formula  space group  functional  calculated Eg [eV]
Mn4IrPt3Sn4  P-43m  DFT-r2SCAN  0.00